compound; system; method; remark; result
freestanding (111)-oriented monoclinic ZrO₂ (P21/c) thin film with a thickness of 5 cation layers; HCl coverage of 3 per 49 Å² on each side; LDA on r²SCAN+rVV10 geometries; "not checked against measurements; sensitive to the arrangement of H"; absolute electrostatic potential energy difference between the vacuum regions on either side of the slab 0.00 eV
freestanding (100)-oriented monoclinic Hf₀.₅Zr₀.₅O₂ (P21/c) thin film with a thickness of 6 cation layers; Hf planes alternating with Zr planes, HF coverage: 1 per 27 Å² cell on each face; PBEsol on r²SCAN+rVV10 geometries; "not checked against measurements; sensitive to the arrangement of H"; absolute electrostatic potential energy difference between the vacuum regions on either side of the slab 0.00 eV
freestanding (1̄01)-oriented monoclinic HfO₂ (P21/c) thin film with a thickness of 8 cation layers; HF coverage of 3 per 35 Å² on each side; r²SCAN+rVV10; "not checked against measurements; sensitive to the arrangement of H"; "absolute electrostatic potential energy difference between the vacuum regions on either side of the slab 0.00 eV; ionisation energy change ΔIE from the bare film (bulk band-edge reference, two-face average) 0.97 eV"
unsupported 6-cation-layer slab model of the rutile (P42/mnm) TiO₂ (101) surface; 2×1 supercell, 2 × (NH substituted for O) per 50 Å² cell on each surface; r²SCAN+rVV10; "not checked against measurements; sensitive to the arrangement of H"; "absolute electrostatic potential energy difference between the vacuum regions on either side of the slab 0.01 eV; ionisation energy change ΔIE from the bare film (bulk band-edge reference, two-face average) -0.30 eV"